r2SCAN+rVV10 run on initially bare CoSi2(111), ending in a Si-Co-Si trilayer, after adsorbing 16.4 F per nm², 1.10 nm² cell (remark: a rebuilt layer, which a real surface needn't reach; from a provisional projection; r2SCAN+rVV10's magnetism here may be an artefact) finished: mean ICOHP of the intact back bonds to Co before the modification (surface Si bonded to 3 F of the added atoms) = -2.30 eV, mean ICOHP of the intact back bonds to Co after the modification (surface Si bonded to 3 F of the added atoms) = -3.58 eV